At the BLYP level, PdAg2F5(100) surface in C2/c (10.0 Å thin film) (remark: doubtful: it includes the strain energy of another functional's geometry) shows an E_surf of 0.13 J/m^2.
At the HSE06 level, the (001) surface of orthorhombic LuFeO3 in Pnma (10.1 Å film) shows a maximum spin magnetic moment on a single atom of 4.161 μB.
According to r2SCAN, N substituting for As in In2AsSb in P4/nmm (1 in 8) has a near-Fermi-level density of states (DOS, window half-width ≈ 0.4 eV) of 0.329 states/eV per atom.
According to TASK, MgAlB4(11-20) surface in P6/mmm (4.5 Å thin film) has a near-Fermi-level density of states (DOS, window half-width ≈ 0.2 eV) of 0.222 states/eV per atom.
At the BEEF-vdW level, LaCdGa2Al4 in P4/mmm shows a cell volume per atom of 21.2 Å³/atom.
According to r2SCAN, Zr4NbZn5(110) surface in P4/mmm (4.8 Å thin film) has a near-Fermi-level density of states (DOS, window half-width ≈ 0.2 eV) of 1.092 states/eV per atom.
According to HISS, Nb3MoN4 in P-6m2 has a near-Fermi-level density of states (DOS, window half-width ≈ 0.4 eV) of 0.223 states/eV per atom.
According to HSE06, neutral germanium on the gallium site (site 3 of 3) in Ba2ZnGa4Ge3 in P-4m2 (30-atom supercell) has a near-Fermi-level density of states (DOS, window half-width ≈ 0.4 eV) of 0.238 states/eV per atom.
At the HSE12s level, copper sulphate in Pnma (remark: not the ground state; doubtful) shows a calculated width of the largest electronic gap close to E_F of 5.149 eV.
According to PET-OMat-S (machine-learned potential), bismuth incorporated on the antimony sublattice in NbSiSb in P4/nmm (1 in every 8 substituted) has an energy of substitution of 0.81 eV.
According to r2SCAN, ordered In0.4Al0.2Ga0.4As0.8Sb0.2 in Cm has a cell volume per atom of 26.2 Å³/atom.
At the LDA level, the (110) surface of V2NiCu in P4/mmm (5.3 Å film) shows a work function φ of 4.50 eV.
At the WC level, bismuth incorporated on the tin sublattice in In2SnTeO8 in Cmmm (1 in every 4 substituted) shows a calculated width of the largest electronic gap close to E_F of 0.643 eV and a calculated electronic gap between occupied and empty levels of 0.000 eV.
At the r2SCAN level, ZnSeF(100) surface in C2 (10.2 Å thin film) shows a calculated band gap of 1.20 eV.
At the MACE-MPA-0 (machine-learned potential) level, the (110) surface of BaLa8Ir4 in C2/m (12.3 Å film) shows an E_surf of 0.69 J/m^2.
According to LDA, the (10-10) surface of MgIn2P2 in P63/mmc (10.2 Å film) has a near-Fermi-level density of states (DOS, window half-width ≈ 0.2 eV) of 0.620 states/eV per atom.
At the PBEsol level, phosphorus incorporated on the tellurium sublattice in Cs2PbTe2 in C2/c (1 in every 12 substituted) shows a net spin magnetisation per cell of 1 μB and a maximum spin magnetic moment on a single atom of 0.183 μB.
At the r2SCAN level, IrAg2CuAl4(11-20) surface in P3m1 (6.3 Å thin film) shows a mean NN distance of 2.511 Å, a film thickness (nucleus to nucleus) of 4.865 Å and a minimum distance between any two atoms of 2.393 Å.
At the r2SCAN level, MgIrGe(100) surface in P4/nmm (6.1 Å thin film) shows an E_surf of 1.36 J/m^2.
At the HSE06 level, iridium incorporated on the platinum sublattice in L12 Pt3Ag in Pm-3m (1 in every 24 substituted) shows a near-Fermi-level density of states (DOS, window half-width ≈ 0.4 eV) of 0.598 states/eV per atom.
At the rVV10 level, selenium incorporated on the oxygen sublattice (site 3 of 3) in Te2O3F2 in P-1 (1 in every 12 substituted) shows an energy of substitution of 3.17 eV.
According to r²SCAN+SOC, a neutral fluorine vacancy defect (next to 2 Ca) in Cs4CaF5 in I4/m (30-atom supercell) has a near-Fermi-level density of states (DOS, window half-width ≈ 0.4 eV) of 0.218 states/eV per atom.
At the PBEsol level, ordered TaPd9In0.5Ga1.5 in I4/mmm shows a formation energy per atom of -0.52 eV atom⁻¹.
According to HSE06, the (110) surface of Ag7Cu in P4/mmm (8.1 Å film) (remark: doubtful) has a near-Fermi-level density of states (DOS, window half-width ≈ 0.2 eV) of 0.266 states/eV per atom.